Simulation summary

We ran DFT-r2SCAN on K₂LiAlP₂ (space group Ibam) and found that its highest longitudinal-optic (LO) polar mode frequency is 435 cm⁻¹.
When ordered Hf₀.₂₅Zr₀.₇₅O₂ (space group P1) (for T = 300 K) is calculated with DFT-r2SCAN, the 3rd-order/2nd-order force ratio in percent for thermal displacements with classical statistics is 12, the percent 4-phonon contribution to τ⁻¹ of heat-carrying phonons is 3 and the percentage of κ_lat carried by phonon coherences is 6.